{"compound": "3.65 Å phase (MgSi(OH)₆)", "space_group": "P2₁", "method": "r²SCAN", "calculated minimum direct band gap [eV]": 6.59}
{"compound": "GeNF", "space_group": "Iba2", "method": "r2SCAN+rVV10", "formation energy [eV atom⁻¹]": -1.20}
{"compound": "Cs2RuH6Te", "space_group": "Cm", "method": "r²SCAN", "magnetic moment [μ_B/atom]": 0.00}
{"compound": "Cs₂CdSnTe₄ (cesium cadmium tin telluride)", "space_group": "I4̄2m", "method": "r2SCAN+rVV10", "formation energy [eV atom⁻¹]": -0.82}
{"compound": "TlTaSe₂ (thallium tantalum selenide)", "space_group": "P6̄m2", "method": "r2SCAN+rVV10", "D_calc [g/cm^3]": 9.20, "energy relative to competing phases [meV/atom]": 33, "crystal binding energy relative to isolated atoms [eV atom⁻¹]": 4.78, "total density of states (TDOS) at E_F [per eV per atom]": 0.45}
{"compound": "Cs₃PdSb (cesium palladium antimonide)", "space_group": "I4̄3m", "method": "r2SCAN+rVV10", "formation energy [eV atom⁻¹]": -0.26}
{"compound": "ZrNi₃H₄ (zirconium nickel hydride)", "space_group": "Pmn2₁", "method": "a learned potential, on a structure that the potential relaxed and DFT didn't", "volume of the MLFF-optimized structure without DFT optimization [A^3/atom]": 7.95, "formation energy from a machine-learning potential on its own relaxed structure without DFT relaxation [eV atom⁻¹]": -0.262, "ΔE_MLIP vs. competing phases (MLIP-relaxed, not DFT-relaxed) [meV/atom]": 27}
{"compound": "BaSc₂F₈ (barium scandium fluoride)", "space_group": "C2/m", "method": "HSE", "calculated VBM–CBM gap [eV]": 8.04}
{"compound": "Li₈CeC (lithium cerium carbide)", "space_group": "I4/mmm", "method": "r²SCAN", "formation energy [eV atom⁻¹]": 0.01}
{"compound": "CsTlCr2Cl6", "space_group": "Cc", "method": "r2SCAN+U+rVV10", "D_calc [g/cm^3]": 4.22}
{"compound": "LuU₂N₃ (lutetium uranium nitride)", "space_group": "I4/mmm", "method": "r²SCAN", "remark": "the magnetic order is undecided", "magnetic moment [μ_B/atom]": 0.00}
{"compound": "K3Au4", "space_group": "R-3m", "system": "compare: mixture", "method": "GGA-PBEsol", "V_PBEsol [A^3/atom]": 28.83, "E_f (PBEsol) [eV atom⁻¹]": -0.233}